{"formula": "CuPd2Sn", "sg": "P4/mmm", "xc": "mBEEF", "average DOS within approximately ±0.4 eV of the Fermi level [states/eV per atom]": 0.366}